First-principles data

RPBE//rev-vdW-DF2 run on the reaction Ta(HF)N* → TaN* + HF* on N-terminated ε-TaN(10-11) (remark: a reactant or product has no intact minimum) finished: activation energy from the adsorbed reactant = 0.26 eV
ωB97M-V//ωB97X-D3(BJ) run on gas-phase dissociation Te(vinyl)Cl⁻ → TeCl⁻ + C2H3 (remark: not checked against measurements) finished: dissociation energy (T = 0 K) = 1.90 eV
PBE0-D3(BJ)//ωB97X-D3(BJ) run on FeI2⁻ formation from gaseous FeI2(CO) by electron-induced dipolar dissociation with loss of CO⁺ (remark: not checked against measurements) finished: thermochemical threshold at 0 K = 12.39 eV
PBEsol ΔSCF on r²SCAN geometries run on CuAu-I ordered InGaAs2 [P-4m2], In on As's site, In and Ga in alternate (001) planes (the real alloy is mostly random), charge 0, atom: As with 2 Ga at 2.51 Å and 2 In at 2.69 to 2.74 Å, 3.9 Å from the defect (remark: such values missed their lab check; one k-point can split like atoms by about 0.3 eV) finished: As 3d binding energy shift with respect to the pristine bulk = 0.11 eV
RPBE run on single Cu adatom on Pd_1ML/Cu(111) (pseudomorphic) (remark: the same calculation in r2SCAN+rVV10 missed its lab check on metal adatoms; the adatom is metastable, as it's lower once it enters or rearranges the surface; the adatom is partly embedded, or the surface buckles under it; the added element's arrangement is assumed) finished: adatom adsorption energy, E_ads = E(slab+atom) − E(slab) − E(atom) = -2.125 eV
optB88-vdW//rev-vdW-DF2 run on reaction 3 Al(C2H5)3(g) + IrF6(g) → IrAl(s) + 2 AlF3(g) + 9 C2H4(g) + 9/2 H2(g) (remark: this method missed its lab check, putting depositions too far uphill) finished: electronic energy of reaction = -7.38 eV, free energy of reaction, ΔG_r, at 200 °C and a partial pressure of 1 bar for each gas = -15.85 eV, free energy of reaction, ΔG_r, at 300 °C and a partial pressure of 1 bar for each gas = -17.34 eV, free energy of reaction, ΔG_r, at 400 °C and a partial pressure of 1 bar for each gas = -18.83 eV
rev-vdW-DF2//r²SCAN+rVV10 run on clean TiN(100), reaction [C4H9S]* + Mo(C6H6)2 → [C4H9S]Mo(C6H6)* + C6H6 at a full inhibitor layer of butanethiol (bound by BuSH → C4H9S* + ½ H2; 5.6 per nm²), less one molecule per cell,, surface cell area 1.78 nm² (remark: not checked against measurements; a structure isn't fully relaxed; other bonds change too; the reference layer relaxed to a lower form) finished: net reaction energy with reactants and products at infinite separation = -0.18 eV
r²SCAN run on α-quartz SiO2 [P3221], P on O's site (remark: this charge state isn't settled) finished: m_loc(P), q = +2, PAW-sphere projection = 0.41 Bohr magnetons, m_loc(P), q = 0, PAW-sphere projection = 0.38 Bohr magnetons